Calculated properties

## Ge2 Nb1 O6 Ti1 (R3, no. 146)
r²SCAN+rVV10 results
density: 4.504 g/cm³
mean distance to the nearest neighbour: 1.956 Å
lattice constant a: 5.007 Å
lattice constant c: 19.46 Å
mean distance from the Ti site to its 6 nearest neighbours: 1.992 Å

## Ca1 S1 Sn2 Sr1 Te3 (Pm, no. 6)
r2SCAN results
density: 4.923 g/cm³
mean distance to the nearest neighbour: 2.949 Å
lattice constant a: 7.804 Å
lattice constant b: 4.485 Å
lattice constant c: 7.880 Å
β of the conventional cell: 107.5 °

## In1 Ni1 Sn1 (P4_2/mmc, no. 131)
r2SCAN results
density: 8.179 g/cm³
mean distance to the nearest neighbour: 2.681 Å
lattice constant a: 4.381 Å
lattice constant c: 6.182 Å
mean distance from the In site to its 10 nearest neighbours: 2.930 Å

## Cd1 Hg1 Se2 (P4/mmm, no. 123)
r2SCAN results
density: 8.384 g/cm³
mean distance to the nearest neighbour: 2.840 Å
mean distance from Cd to its 6 nearest neighbours: 2.857 Å
mean distance from Hg to its 6 nearest neighbours: 2.857 Å

## BaIr2Si2 (I4/mmm)
PBEsol results
density: 9.811 g/cm³
mean distance to the nearest neighbour: 2.574 Å
lattice constant a: 4.105 Å
lattice constant c: 11.61 Å
mean distance from the Ir site to its 4 nearest neighbours: 2.375 Å

## B1 S1 (P-3m1, no. 164)
HSE06+D3 results
density: 2.551 g/cm³
mean distance to the nearest neighbour: 1.817 Å
lattice constant a: 3.027 Å
lattice constant c: 7.033 Å
mean distance from the S site to its 3 nearest neighbours: 1.933 Å

## C2 Si1 Ta2 V1 (I4mm, no. 107)
r2SCAN results
density: 9.739 g/cm³
mean distance to the nearest neighbour: 2.198 Å
lattice constant a: 3.000 Å
lattice constant c: 17.62 Å
mean distance from the V site to its 5 nearest neighbours: 2.117 Å

## HfZr2SnO8 (P-42m)
r2SCAN results
density: 7.524 g/cm³
mean distance to the nearest neighbour: 2.061 Å
lattice constant a: 5.120 Å
lattice constant c: 5.116 Å
mean distance from the Sn site to its 4 nearest neighbours: 1.971 Å

## Au1 O2 Pd1 (R-3m, no. 166)
r2SCAN results
density: 9.700 g/cm³
mean distance to the nearest neighbour: 2.020 Å
lattice constant a: 3.336 Å
lattice constant c: 17.88 Å
mean distance from the Au site to its 6 nearest neighbours: 2.175 Å

## Co2 La1 Si1 Sn1 (I4mm, no. 107)
r2SCAN results
density: 7.378 g/cm³
mean distance to the nearest neighbour: 2.485 Å
lattice constant a: 4.079 Å
lattice constant c: 10.92 Å
mean distance from the Sn site to its 4 nearest neighbours: 2.522 Å

## Ag2 Li1 Nb1 S3 Se1 (Cm, no. 8)
HSE06 results
density: 3.539 g/cm³
mean distance to the nearest neighbour: 2.400 Å
lattice constant a: 8.512 Å
lattice constant b: 8.677 Å
lattice constant c: 6.238 Å
β of the conventional cell: 91.92 °

## Cd3 O4 Zn1 (Cmmm, no. 65)
r2SCAN results
density: 7.820 g/cm³
lattice constant a: 6.551 Å
lattice constant b: 9.201 Å
lattice constant c: 3.288 Å
mean distance from the Cd site to its 6 nearest neighbours: 2.347 Å

## Au1 Pd2 (Immm, no. 71)
r2SCAN results
density: 14.39 g/cm³
mean distance to the nearest neighbour: 2.806 Å
lattice constant a: 2.814 Å
lattice constant b: 3.977 Å
lattice constant c: 8.450 Å
shortest distance from Au to another atom: 2.808 Å

## BaTe (Pm-3m), -0.5% biaxial strain in the (001) plane
r2SCAN results
density: 5.816 g/cm³
mean distance to the nearest neighbour: 3.663 Å
shortest distance from Te to its first shell of neighbours: 3.663 Å
longest distance from Te to its first shell of neighbours: 3.663 Å
strain normal to the (001) plane: 0.103 %
experimental value: unstrained BaTe (Fm-3m): density 5.13 g/cm³ (298 K)

## Li1 Pb1 Sb1 (F-43m, no. 216)
r2SCAN results
density: 5.846 g/cm³
mean distance to the nearest neighbour: 3.141 Å
lattice constant a: 7.254 Å
mean distance from the Pb site to its 4 nearest neighbours: 3.141 Å

## C1 N1 Ta1 Ti3 (Imm2, no. 44)
r2SCAN results
density: 7.350 g/cm³
mean distance to the nearest neighbour: 2.072 Å
lattice constant a: 4.175 Å
lattice constant b: 4.260 Å
lattice constant c: 8.905 Å
mean distance from the Ti site to its 3 nearest neighbours: 2.096 Å

## Al2 Pt1 Ru2 Ti1 (Cmmm, no. 65)
r2SCAN results
density: 9.925 g/cm³
mean distance to the nearest neighbour: 2.591 Å
lattice constant a: 4.280 Å
lattice constant b: 12.52 Å
lattice constant c: 3.117 Å
mean distance from the Pt site to its 8 nearest neighbours: 2.650 Å

## LuScB2O6 (R-3)
r2SCAN results
density: 5.276 g/cm³
mean distance to the nearest neighbour: 1.538 Å
lattice constant a: 4.838 Å
lattice constant c: 15.72 Å
mean distance from the Sc site to its 6 nearest neighbours: 2.121 Å

## Au2 Cd1 La1 Zn1 (F222, no. 22)
r2SCAN results
density: 10.63 g/cm³
mean distance to the nearest neighbour: 2.861 Å
mean distance from Zn to its 8 nearest neighbours: 2.852 Å
mean distance from Cd to its 8 nearest neighbours: 2.852 Å

## AgLa2 (P4/mmm)
r2SCAN results
density: 6.902 g/cm³
mean distance to the nearest neighbour: 3.369 Å
lattice constant a: 3.799 Å
lattice constant c: 12.86 Å
mean distance from the Ag site to its 12 nearest neighbours: 3.462 Å

## L21 Fe2GaV, -0.75% biaxial strain in the (001) plane
r2SCAN results
density: 8.578 g/cm³
mean distance to the nearest neighbour: 2.445 Å
shortest distance from Ga to its first shell of neighbours: 2.445 Å
longest distance from Ga to its first shell of neighbours: 2.445 Å
strain normal to the (001) plane: 0.571 %

## Cu3 Si1 (I4/mmm, no. 139)
r2SCAN results
density: 7.832 g/cm³
mean distance to the nearest neighbour: 2.536 Å
lattice constant a: 3.604 Å
lattice constant c: 7.139 Å
mean distance from the Si site to its 12 nearest neighbours: 2.541 Å

## In4GaP5 (R3m)
r2SCAN results
density: 4.605 g/cm³
mean distance to the nearest neighbour: 2.495 Å
lattice constant a: 4.113 Å
lattice constant c: 50.49 Å
mean distance from the P site to its 4 nearest neighbours: 2.522 Å

## Si3 Sn1 (Pmmn, no. 59)
r2SCAN results
density: 3.598 g/cm³
mean distance to the nearest neighbour: 2.403 Å
lattice constant a: 4.035 Å
lattice constant b: 8.086 Å
lattice constant c: 5.742 Å
mean distance from the Sn site to its 4 nearest neighbours: 2.585 Å

## Hg4BrCl5I2 (Fmm2)
r²SCAN+D3(BJ) results
density: 5.856 g/cm³
mean distance to the nearest neighbour: 2.594 Å
lattice constant a: 8.634 Å
lattice constant b: 8.809 Å
lattice constant c: 19.59 Å
mean distance from Br to its 2 nearest neighbours: 2.621 Å

## C1 Mg1 Sc3 (Pm-3m, no. 221)
r2SCAN results
density: 2.890 g/cm³
mean distance to the nearest neighbour: 2.499 Å
lattice constant a: 4.616 Å
mean distance from the Sc site to its 2 nearest neighbours: 2.308 Å

## InSb3Se4Te2 (R3m)
r²SCAN+rVV10 results
density: 6.132 g/cm³
mean distance to the nearest neighbour: 2.845 Å
lattice constant a: 4.110 Å
lattice constant c: 58.38 Å
mean distance from the In site to its 6 nearest neighbours: 2.898 Å

## As4 Si1 Sn1 Zn2 (I-4, no. 82)
HSE06 results
density: 5.090 g/cm³
mean distance to the nearest neighbour: 2.429 Å
lattice constant a: 5.755 Å
lattice constant c: 11.37 Å
mean distance from Zn to its 4 nearest neighbours: 2.481 Å

## Bi1 Br4 Cl2 In1 Rb2 (P1, no. 1)
HSE06 results
density: 3.713 g/cm³
mean distance to the nearest neighbour: 2.940 Å
lattice constant a: 8.036 Å
lattice constant b: 8.236 Å
lattice constant c: 8.134 Å
mean distance from Cl to its nearest neighbour: 2.727 Å

## S2 Te4 Ti3 (P3m1, no. 156)
rVV10 results
density: 5.231 g/cm³
mean distance to the nearest neighbour: 2.641 Å
lattice constant a: 3.682 Å
lattice constant c: 19.42 Å
mean distance from the Ti site to its first shell of neighbours: 2.609 Å

## Mg3 Se4 Zn1 (I-42m, no. 121)
r2SCAN results
density: 3.714 g/cm³
mean distance to the nearest neighbour: 2.509 Å
lattice constant a: 5.881 Å
lattice constant c: 11.74 Å
mean distance from the Mg site to its 4 nearest neighbours: 2.571 Å

## Cu1 N1 Sc1 Y2 (P4/mmm, no. 123)
r2SCAN results
density: 5.053 g/cm³
mean distance to the nearest neighbour: 2.454 Å
lattice constant a: 4.829 Å
lattice constant c: 4.232 Å
mean distance from the Cu site to its 12 nearest neighbours: 3.279 Å